Calculated properties

* tetragonal Nb<sub>4</sub>N<sub>5</sub> (100)/hexagonal InN (0001)A junction: r2SCAN+rVV10 (remark: this method failed a lab check: work of separation) ideal work of separation (W<sub>sep</sub>) 2.70 J m-2
* I41/amd Sn(100) on Pnma Ir2Si(100): r2SCAN+rVV10 ideal work of separation (W<sub>sep</sub>) 3.28 J m-2, shortest interfacial contact distance 2.60 Å, contact potential -0.564 eV
* tetragonal AcOCl (001)/monoclinic Ga<sub>2</sub>O<sub>3</sub> (100) junction: r2SCAN+rVV10 ideal work of separation (W<sub>sep</sub>) 0.334 J m-2, shortest interfacial contact distance 2.74 Å, dipole-induced potential shift at the interface -0.301 eV
* orthorhombic NdRhO<sub>3</sub> (100)/orthorhombic GdAlO<sub>3</sub> (001) junction: r2SCAN+rVV10 ideal work of separation (W<sub>sep</sub>) 3.65 J m-2, shortest interfacial contact distance 1.94 Å, dipole-induced potential shift at the interface -0.663 eV